[HSE06-D3(BJ)//r2SCAN+rVV10 with a ωB97M-V cluster correction] Ge(100)-(2×1):H with one H per dimer atom, etch step (*Ge)2(*GeH)Ge(OCH3) + HCl(g) → (*Ge)2GeCl(OCH3) + *GeH2 (HCl breaking the Ge-Ge dimer bond), simulation box with 1.28 nm² in-plane area (remark: not checked against measurements): ΔE (separated reactants → product) = -0.74 eV
[HSE06 ΔSCF on r2SCAN+rVV10 geometries] bare (010) face of beta-Ga2O3, Cl atom (in ClMoO2; bonded to Mo, and to Ga of the surface) of reacted MoO2Cl2 (split into ClMoO2 (on Ga and O) and Cl (on Ga)), areal coverage of 0.73 per square nanometer (remark: not checked against measurements; the surface is metastable, as it has a lower form; other products may be lower): Cl 2p3/2 binding energy shift relative to Cl bonded to Mo in gas-phase MoO2Cl2 = -1.54 eV
[LDA + Kubo-Greenwood on PBEsol geometries] RuAl (space group Pm-3m, no. 221), random distribution of Si on the Al sublattice, concentration 12% on the aluminum sublattice, 6.1 per 100 sites overall, frozen ions, orientationally averaged: ρ0 = 2.8 uOhm cm, ratio of residual resistivity ρ0 to defect content = 0.46 μΩ cm per % of sites
[r2SCAN+rVV10] TiSi2O6 (amorphous), one N2 molecule, at one cell's bottleneck, in a ring of 2 Ti, 4 Si and 6 O atoms, centred 1.89 Å from the nearest atom of the undisturbed glass, closest contact N to O 2.52 Å, at the transition state (remark: a learned potential made the glass): molecular Bader charge = -0.04 e, bond length r of the molecule = 1.113 Å, max. glass-atom displacement = 0.77 Å, distortion energy of the glass matrix = 0.42 eV
[r2SCAN+rVV10] α-cristobalite SiO2(101) with 4.9 single silanols per nm², reaction O-Sn(tBu)(NMe2)2* + H2O → O-Sn(tBu)(NMe2)(OH)* + HNMe2 (co-reactant's ligand exchange; following O-H* + Sn(tBu)(NMe2)3 → O-Sn(tBu)(NMe2)2* + HNMe2; the grafted Sn is bonded to one O of the surface), 1.63 nm² cell (remark: not checked against measurements): E(pre-reaction complex) − E(surface) − E(gas-phase reactant) = -0.74 eV, ΔE_rxn (separated reactants → separated products) = -0.08 eV, overall reaction energy at the most favourable site found (isolated reactants → isolated products) = -0.35 eV, E(adsorbed products before desorption) − E(separated reactants) = -0.81 eV, ΔE_des (gaseous product) = 0.73 eV
[HSE06 ΔSCF on r2SCAN geometries] h-BN (space group P63/mmc, no. 194), complex of Si on the B site and antisite B on the N sublattice, at the measured lattice, charge -1, atom: Si with 2 N at 1.69 Å and 1 B at 1.75 Å, part of the defect (remark: such values missed their lab check; the frozen core may make Si's shifts 10 to 20% too large): Si 2p XPS chemical shift vs. Si on the B site (q = +1) = -4.36 eV
[r2SCAN+rVV10//rev-vdW-DF2] reaction Al(CH3CH(CH2)CH3)(dmap)* → Al(dmap)* + CH3CH(CH2)CH3* on Al-terminated NiAl(100), dmap: 1-dimethylamino-2-propoxide (remark: the same calculation in rev-vdW-DF2 missed its lab check; the saddle has no imaginary mode on a rigid slab): forward barrier Ea,fwd, referenced to the adsorbed reactant = 0.55 eV
[a mean-field microkinetic model on rev-vdW-DF2 (worse than guessing on published processes)] thermal ALD of CoSi2 on Co/Si-terminated CoSi2(110) from Co(Me-amd)2, then Si2Cl6, then H2, doses: 10 Pa for 2 s then 100 Pa for 10 s then 100 Pa for 10 s, with 5 s purges, Me-amd: N,N'-dimethylacetamidinate (remark: this model missed its lab check; the model has no sink for the precursor's carbon, so any that stays limits growth; self-limited growth, off the film's composition): net Co deposition per ALD cycle at 300 °C = 2.7 atoms/nm², net Si deposition per ALD cycle at 300 °C = 0.00 atoms/nm², net Co deposition per ALD cycle at 400 °C = 3.0 atoms/nm², net Si deposition per ALD cycle at 400 °C = 0.028 atoms/nm²
[ωB97M-V/SMD//B3LYP-D4 with no outer waters] [MoO(NO3)(OH)2(H2O)2] dissolved in water, distorted octahedral, doublet, ligand bound by 1 O; ligand, in any protonation state: nitrate: highest occupied MO energy = -9.382 eV, LUMO energy (may be a diffuse state) = -0.420 eV, ΔE_solv (continuum model) = -179.4 kJ/mol, electric dipole moment (μ) = 15.44 D
[optB88-vdW//rev-vdW-DF2] reaction Ir(MeCp)(chd)* → Ir(chd)* + (MeCp)* on Ir(211) precovered with 7.7 O per nm², 1.82 nm² cell, chd: 1,3-cyclohexadiene (remark: the same calculation in rev-vdW-DF2 missed its lab check on clean surfaces' barriers; an adsorbate's ring lies on the surface, and has nearly left its metal; an adsorbed state may be short-lived): forward barrier Ea,fwd, referenced to the adsorbed reactant = 0.01 eV
[r2SCAN with half a core hole] amorphous 3:1:1 indium-gallium-zinc oxide, O atom (of a hydroxyl; neighbours In at 2.18 Å (which has 6 O), In at 2.23 Å (5 O), In at 2.32 Å (5 O); H at 0.998 Å; 1.0 Å from the defect) at interstitial H (charge +1; as a hydroxyl; nearest metals In at 2.6 Å, Ga at 2.7 Å, In at 2.7 Å, In at 2.9 Å and In at 3.0 Å), spectrum broadened by 1 eV, photon energies calibrated using the experimental ZnO peak (remark: such values missed their lab check; a learned potential made the glass): leading-edge position of the O K-edge XAS at σ_abs = 0.25 Mb = 533.10 eV, O K-edge XAS intensity-weighted average energy (IWAE, 528–548 eV) = 540.06 eV, oxygen K-edge absorption peak energy (1st of 3 peaks) = 534.8 eV, absorption peak position E_peak at the O K edge (peak 2 of 3) = 537.6 eV, energy of the 3rd of 3 peaks in the O K-edge XAS spectrum = 540.2 eV
[RPBE] Mg substitution for Ni at the (011) TB in MnP-type NiSi, A = 0.66 nm² per solute (remark: not checked against measurements): ΔW_sep per solute atom (Rice-Wang), solute at the most stable site of either fracture surface, negative for embrittlement = -1.31 eV
[rev-vdW-DF2 + harmonic transition-state theory] outward migration of nitrogen at Rh(100), nitrogen overlayer of 10.4 atoms/nm² (6 per cell), most loosely bound atom migrating from its most stable interstitial site in the top 2.15 Å to its most stable adsorption site, others left adsorbed (remark: not checked against measurements; a whole plane shifted sideways, so it may depend on the slab's size; metastable, as a structure with one of the layer's atoms under the surface lies lower; a lower route may have been missed): log10 of the rate coefficient in 1/s at 200 °C = 8.9, log10 of the rate coefficient in 1/s at 300 °C = 9.6, log10 of the rate coefficient in 1/s at 400 °C = 10.2
[r2SCAN-D4//ωB97X-D3(BJ)] the gas-phase protolysis InF3 + HN(CH3)2 → In(N(CH3)2)F2 + HF: ΔH of reaction at 298 K = 32.6 kJ/mol
[r2SCAN] amorphous 3:2:1 indium-gallium-zinc oxide, O atom (neighbours Zn at 1.94 Å (which has 4 O), Zn at 1.95 Å (4 O), In at 2.15 Å (4 O), In at 2.46 Å (6 O); 2.62 Å from the defect) at an O vacancy holding one H (charge -1; as H on metal; the missing O was bonded to 1 In, 1 Ga and 1 Zn; nearest metals Zn at 1.9 Å, Ga at 1.9 Å, In at 2.2 Å, Ga at 3.2 Å and In at 3.7 Å) (remark: not checked against measurements; a learned potential made the glass; metals trap two of the electrons, and in HSE06 such forms are almost never as stable as charge +1; without the cell's charged background, about 0.2 eV higher per unit of positive charge; with the core hole its sign may differ): initial-state O 1s core-level binding energy shift relative to the O average in the defect-free film = -0.71 eV, initial-state O 1s core-level binding energy shift relative to the same atom in the defect-free structure = -0.61 eV
[HSE06] interstitial Ga near the interface of amorphous SiO2 on amorphous InGaZnO4 (model 2), 2.3 Å into the amorphous SiO2 from interface 2, bonded to 4 O at charge +3, bonded to 1 O at charge +1 (remark: one site in one model; its depth differs with its charge; this method missed its lab check): one third of the trace of the 69Ga hyperfine tensor A, atom with the most spin, charge state +2 = 6109.8 MHz